- monoclinic HfO2 (P21/c), S on O's site next to interstitial H, charge -1, at a 3-fold site of O, C1 symmetry, local vibrational mode: the highest of 3: r2SCAN meta-GGA share of the mode's kinetic energy (on the defect's H) 0.98